Formula  Symmetry  System  Theory  Result
PbCd5S2Se4  Cm  neutral Pb interstitial, 36-atom cell, from the pure elements  DFT (PBEsol)  formation energy 1.62 eV
BaAg2Zn2  I4/mmm  Ga substituting for Zn, 1 in 10  r²SCAN+D3(BJ)  density of states within about 0.4 eV of the Fermi level 0.478 states/eV per atom